Computed values

At the vdW-DF-cx level, rhombohedral Sr₂AsBr (R3̄m) (+1.2% biaxial strain in the (0001) plane) shows an energy relative to the unstrained cell of 1.684 meV/atom and a mean in-plane stress, positive in tension of 0.734 GPa.